Computed values

Within ωB97M-V/SMD//B3LYP-D4 with 12 explicit outer waters, the aqueous equilibrium [Ca(H2O)8]²⁺ + C4H4O6²⁻ ⇌ [Ca(C4H4O6)(H2O)5] + 3 H2O (ligand, in any protonation state: L-tartrate) (remark: this method missed its lab check; the method's mean absolute error on like measurements is 1.8 log units) is found to have a log10 of the binding constant at 25 °C of 6.5 and a standard Gibbs energy of reaction at 25 °C of -37.1 kJ/mol.

Within DLPNO-CCSD(T)/CBS//B3LYP-D4 plus ωB97M-V/SMD solvation with no outer waters, the displacement of 2 H2O from aqueous [Bi(H2O)8]³⁺ by one SO4²⁻ ion to form [Bi(SO4)(H2O)6]⁺ (ligand, in any protonation state: sulfate) (remark: the same calculation in ωB97M-V/SMD missed its lab check; the method's mean absolute error on like measurements is 9.5 log units) is found to have a log10 of the binding constant at 25 °C of 16.8.

the aqueous equilibrium [Co(C2H8N2)(H2O)4]²⁺ + C2H8N2 ⇌ [Co(C2H8N2)2(H2O)2]²⁺ + 2 H2O (ligand, in any protonation state: ethylenediamine) was studied in r²SCAN-D4/SMD//B3LYP-D4 with 12 explicit outer waters (remark: the same calculation in ωB97M-V/SMD missed its lab check; the method's mean absolute error on like measurements is 1.9 log units; a structure keeps a stray imaginary mode), where its log10 of the binding constant at 25 °C equals 7.9.

Within ωB97M-V/SMD//B3LYP-D4 with 12 explicit outer waters plus a DLPNO-CCSD(T) correction found without them, the aqueous equilibrium [AuBr(H2O)3]²⁺ + Br⁻ ⇌ [AuBr2(H2O)2]⁺ + H2O (remark: the same calculation in ωB97M-V/SMD missed its lab check; the method's mean absolute error on like measurements is 2.3 log units) is found to have a log10 of the binding constant at 25 °C of 10.2.